Computed values

compound  symmetry  system  functional  remark  result  experimental value
removal of one iodine atom from an isolated NOI molecule to leave NO  -  -  B2GP-PLYP-D3(BJ)//ωB97X-D3(BJ)  not checked against measurements  energy required to break the bond at T = 0 K 0.56 eV  -
adsorbed H$_{2}$ on Si–Ti-terminated C54-TiSi$_{2}$(131) (lattice constants ordered a < b < c)  -  -  optB88-vdW//rev-vdW-DF2  the same calculation in rev-vdW-DF2 missed its lab check on binding energies  harmonic Gibbs free energy of adsorption at 10 Pa and 200 °C 0.53 eV; harmonic Gibbs free energy of adsorption at 10 Pa and 300 °C 0.71 eV; harmonic Gibbs free energy of adsorption at 10 Pa and 400 °C 0.89 eV  -
cubic Mo (molybdenum)  Im-3m  (411) surface plane, unreconstructed, vicinal to (211)  GGA-PBEsol  not checked against measurements  WF 3.91 eV  Mo (bcc, Im-3m): work function = 4.6 eV
4H-SiC (P63mc) with Ge on 2.78% of the C sites (1.3×10²¹ cm⁻³)  -  periodic array of neutral dopants, site beside 4 Si (quasi-cubic), at the undoped r2SCAN lattice, site symmetry 3m, no spin-orbit coupling  HSE06 on r2SCAN geometries  not checked against measurements; another form is close in energy, and other methods may prefer it  ΔE of the lowest split CBM level (doped minus undoped) -0.006 eV; unfolded spectral weight of the lowest component of the split conduction band minimum 81 %; ΔE of the second-lowest split CBM level (doped minus undoped) 0.106 eV; spectral weight of the second-lowest level of the split conduction band edge 15 %  -
amorphous form of InGaZnO$_{4}$  -  O atom (bonded to 1 In, 1 Ga and 1 Zn; 2.23 Å from the defect) at an O vacancy holding one H (charge -1; as H on metal; the missing O was bonded to 1 In, 1 Ga and 1 Zn; nearest metals Ga at 1.4 Å, In at 1.7 Å, Zn at 2.2 Å, Zn at 3.3 Å and In at 3.5 Å)  HSE06 on r2SCAN geometries  such values missed their lab check; a learned potential made the glass; metals trap two of the electrons, and in HSE06 such forms are almost never as stable as charge +1  C_Q(¹⁷O) 5.72 MHz  -
Rh/Si-terminated B20 RhSi(100) with a flat, clean surface  -  cut with its top layer 0.89 Å above the next (Rh/Si) layer, primitive surface cell  PBEsol + Boltzmann transport  the same calculation in r2SCAN missed its lab check on pure metals; leaves out conduction by topological surface states  surface diffuseness 1 − p (0 = fully specular) 0.194; resistivity increase due to surface scattering times film thickness, per surface, for thick films, averaged over the direction of current flow 25.10 μΩ cm nm; thick-film resistivity increase times thickness per surface for current along the lower-resistivity of two perpendicular in-plane axes 23.73 μΩ cm nm; product of film thickness and surface-induced resistivity increase per surface (thick film, current along the more resistive of two orthogonal in-plane directions) 26.47 μΩ cm nm; fraction of drift momentum lost in electron scattering, 1 - p, before relaxation (0 if specular) 0.196; slope of film resistivity versus inverse thickness per surface, thick-film limit, if surface scattering were fully diffuse 129.12 μΩ cm nm  -
alpha-gallium nitride  -  F interstitial, charge 0, spin 1/2, about Cs symmetry, nucleus: N with 4 Ga at 1.93 to 1.97 Å, 2.72 Å from the atom with the most spin  DD-PBE0 on HSE06 geometries  this charge is never the stable one  ¹⁴N isotropic hyperfine coupling constant 14.3 MHz; ¹⁴N anisotropic hyperfine constant b (A∥ = a + 2b) 4.48 MHz; ¹⁴N nuclear quadrupole coupling constant 0.24 MHz; Voronoi atomic spin population ρ 0.082 electrons  -
CF$_{3}$COOH on partially silylated alpha-cristobalite SiO$_{2}$(101) with 2.4 OSiMe3 and 2.4 OH per nm²  -  coverage 0.61 per nm², reacted: C3H4O2F3 (with CH3 from the surface, on Si)  r2SCAN+rVV10  not checked against measurements; one of several forms of this termination; other products may be lower  reactive adsorption energy from the gas (negative if exothermic) -1.72 eV  -
surface reaction cyclo[CH$_{2}$CH$_{2}$CH$_{2}$CH$_{2}$CH$_{2}$CH](ads) → cyclo[CH$_{2}$CH$_{2}$CH$_{2}$CH$_{2}$CHCH](ads) + H(ads) on Rh(111)  -  -  harmonic transition-state theory on RPBE//rev-vdW-DF2  -  log10 of the rate constant of the forward reaction in s⁻¹ at 200 °C 8.0; log10 of the rate constant of the forward reaction in s⁻¹ at 300 °C 8.9; log10 of the rate constant of the forward reaction in s⁻¹ at 400 °C 9.5; log10 of the backward rate constant in site⁻¹ s⁻¹ at 300 °C and unit coverages 6.1  -
electron ionization of gaseous RuH$_{2}$(CO)$_{2}$ with neutral loss of RuH$_{2}$(CO) to leave CO⁺ and 2 free electrons  -  -  ωB97M-V//ωB97X-D3(BJ)  not checked against measurements  thermochemical threshold at 0 K 15.80 eV  -
elementary step Ti(NH$_{3}$)Cl$_{2}$* → Ti(NH$_{2}$)Cl$_{2}$* + H* at the N/Ti-terminated (100) surface of TiN  -  -  rev-vdW-DF2  this method puts whole depositions too far uphill  energy change of the surface reaction, each species adsorbed on its own -0.33 eV  -
one Ir atom on free-standing graphene with a six-atom hole (one ring) whose 6 rim atoms are replaced by O  -  -  rev-vdW-DF2 on r2SCAN+rVV10 geometries  the same calculation in r2SCAN+rVV10 missed its lab check; a lower state that displaces an atom of the sheet isn't counted  E$_{sheet}$ + E$_{free}$ atom − E$_{sheet}$+atom at the most stable site 2.27 eV; most favourable site energy, adatom on the perfect sheet taken as zero -0.77 eV  -
aqueous complex formation ([Pb(H$_{2}$O)$_{6}$]^2+ + C$_{3}$H$_{3}$N$_{2}$^- = [Pb(C$_{3}$H$_{4}$N$_{2}$)(OH)(H$_{2}$O)$_{2}$]^+ + 3 H$_{2}$O)  -  ligand, in any protonation state: imidazole  PBE0-D3(BJ)/SMD//B3LYP-D4 with 12 explicit outer waters  the same calculation in ωB97M-V/SMD missed its lab check; the method's mean absolute error on like measurements is 2.2 log units  lg K for complex formation at 25 °C 10.7  -
zinc-blende-type AlN alloyed with Sc at a cation fraction of 27.1%  -  stress-free, one quasi-random Al35Sc13N48 cell  r2SCAN+rVV10  -  cell volume per cation 22.78 Å³  -
MoSi2  I4/mmm  free-standing 0.68 nm thick (110) film, 3 atomic layers, with 5.6 F atoms/nm² adsorbed in an ordered layer on the top face  r²SCAN  not checked against measurements  energy of adsorption per fluorine atom from 1/2 F$_{2}$, negative when bound, neglecting zero-point vibrations -3.71 eV  -
an isolated pair of neutral Zn and Tc atoms  -  lowest electronic state found  scalar-relativistic r2SCAN  -  highest occupied molecular orbital energy at a separation of 0.7 Å -3.97 eV; highest occupied molecular orbital energy at a separation of 0.8 Å -4.00 eV; highest occupied molecular orbital energy at a separation of 0.9 Å -4.07 eV; highest occupied molecular orbital energy at a separation of 1 Å -4.20 eV; highest occupied molecular orbital energy at a separation of 1.1 Å -4.35 eV; highest occupied molecular orbital energy at a separation of 1.2 Å -4.61 eV  -
gaseous PFCl  -  name: chlorofluorophosphorus  ωB97M-V//ωB97X-D3(BJ)  -  P 3p character of the excess-electron orbital in the relaxed anion 85 %; Cl 3p character of the excess-electron orbital in the relaxed anion 7 %; F 2p character of the excess-electron orbital in the relaxed anion 6 %; root-mean-square (RMS) radius of the orbital occupied by the extra electron in the geometry-optimized anion 1.7 Å  -
amorphous oxide of Ga and Zn in the atomic ratio 2:1  -  Ga atom (neighbours O at 1.89, 1.91 and 1.93 Å; nearest metal Zn at 2.81 Å; 2.07 Å from the defect) with the most spin in its sphere at an O vacancy holding one H (charge 0; as H on metal; the missing O was bonded to 2 Ga and 1 Zn; nearest metals Ga at 1.7 Å, Ga at 2.1 Å, Zn at 2.2 Å, Ga at 3.1 Å and Ga at 3.3 Å)  HSE06 on r2SCAN geometries  not checked against measurements; a learned potential made the glass; it may ionize in a larger cell; this method's Ga and In couplings were 30 to 70% too small in two measured radicals; the isotropic part lacks core polarization; this form is never the stable one in HSE06  A$_{iso}$(⁶⁹Ga) 3502 MHz; ⁶⁹Ga hyperfine tensor principal component with the smallest absolute value 3438 MHz; intermediate-magnitude principal component of the gallium-69 hyperfine interaction 3439 MHz; largest-magnitude principal value of the ⁶⁹Ga hyperfine tensor 3630 MHz  -
gaseous GaH(NH3)  -  name: amminehydridogallium  binary-encounter-Bethe (BEB) theory on Hartree-Fock orbitals with an ωB97M-V threshold  not checked against measurements  total electron-impact ionization cross section at 8 eV 0.260 Å²; total electron-impact ionization cross section at 10 eV 1.05 Å²; total electron-impact ionization cross section at 12 eV 1.75 Å²; total electron-impact ionization cross section at 15 eV 2.77 Å²; total electron-impact ionization cross section at 20 eV 4.22 Å²; total electron-impact ionization cross section at 30 eV 6.06 Å²  -
gaseous GeFCl  -  name: chlorofluorogermylene  ωB97M-V without VV10//ωB97X-D3(BJ)  not checked against measurements  average static electronic dipole polarizability 6.70 Å³  -
clean W(110)  -  reaction HfI4 → HfI3* + I* at a full inhibitor layer of ethanol (bound by EtOH → C2H5O* + ½ H2; 6.7 per nm²), less one molecule per cell,, 1.48 nm² cell, gas at 10 Pa  transition-state theory on rev-vdW-DF2//r2SCAN+rVV10  not checked against measurements; a lower path may exist; from a constrained structure, not a true saddle; the inhibitors move aside, over an unknown barrier; the reference layer relaxed to a lower form; the top may be a constrained point on the way into the layer; with estimated vibrations  Arrhenius activation energy of the reaction from the adsorbed state at 250 °C 0.60 eV; log10 of the forward rate constant from the adsorbed state (s⁻¹) at 250 °C 7.2; decadic logarithm of the reverse reaction rate constant, k in s⁻¹, at 250 °C 11.0; log10 of the one-way (forward) rate per site in s⁻¹ at 250 °C, with no reverse reaction -3.4  -
CF$_{3}$⁻ formation via In atom loss upon electron attachment to gas-phase In(CF$_{3}$)  -  -  PBE0-D3(BJ)//ωB97X-D3(BJ)  not checked against measurements  thermochemical threshold at 0 K 0.80 eV  -
dissociation of C$_{4}$H$_{5}$O$_{4}$⁻ into H⁺ and C$_{4}$H$_{4}$O$_{4}$²⁻ in water  -  ligand, in any protonation state: succinate  ωB97M-V/SMD//B3LYP-D4 with 12 explicit outer waters  the method's mean absolute error on like measurements is 1.1 log units  pKa value at 25 °C 4.6; standard-state reaction Gibbs free energy (25 °C) 26.5 kJ mol⁻¹  -
a-InGaZnO (In:Ga:Zn = 5:1:6)  -  O atom (of a hydroxyl; neighbours In at 2.13 Å (which has 5 O), In at 2.21 Å (5 O), In at 2.47 Å (6 O); H at 1.006 Å; 1.01 Å from the defect) at an O vacancy holding two H (charge +2; as one H on metal and a hydroxyl; the missing O was bonded to 3 In; nearest metals In at 2.0 Å, In at 2.3 Å, In at 2.6 Å, In at 2.9 Å and In at 3.3 Å)  r2SCAN ΔSCF  a learned potential made the glass; without the cell's charged background, about 0.2 eV higher per unit of positive charge  oxygen 1s core-level binding energy minus its mean value in the film without defects 1.71 eV  -